Simulation summary

We ran PET-OMAD-S (machine-learned potential) on orthorhombic Al$_5$GaSbAs$_5$ (Pmm2) and found that its wavenumber of the lowest-lying optical phonon at the Brillouin zone centre (negative if imaginary) is 49.51 1/cm. When trigonal Ta$_2$ZrSiC$_4$ (P3m1) is calculated with HSE06, the wavenumber of the lowest-lying optical phonon at the Brillouin zone centre (negative if imaginary) is 65.79 1/cm. When triclinic ordered Mg$_{1.5}$Zn$_{0.5}$AlPN$_4$ (P1) is calculated with PET-OMat-S (machine-learned potential), the wavenumber of the lowest-lying optical phonon at the Brillouin zone centre (negative if imaginary) is 154.1 1/cm. We ran PET-OMat-S (machine-learned potential) on orthorhombic AlIr$_6$Cd$_5$ (Immm) and found that its wavenumber of the lowest-lying optical phonon at the Brillouin zone centre (negative if imaginary) is 29.76 1/cm. We ran PET-OMat-S (machine-learned potential) on monoclinic SnW$_2$Hf (P2$_1$/m) and found that its wavenumber of the lowest-lying optical phonon at the Brillouin zone centre (negative if imaginary) is 43.26 1/cm. We ran MACE-MPA-0 (machine-learned potential) on USn (R-3m) (+0.8% uniaxial strain along [0001]) and found that its wavenumber of the lowest-lying optical phonon at the Brillouin zone centre (negative if imaginary) is 70.90 1/cm. We ran PET-OMat-S (machine-learned potential) on tetragonal Mg$_3$AuRh$_4$ (P4/mmm) and found that its wavenumber of the lowest-lying optical phonon at the Brillouin zone centre (negative if imaginary) is 37.08 1/cm. We ran MACE-MPA-0 (machine-learned potential) on tetragonal Li$_4$MgP$_2$ (P4$_2$/mnm) and found that its wavenumber of the lowest-lying optical phonon at the Brillouin zone centre (negative if imaginary) is -94.39 1/cm.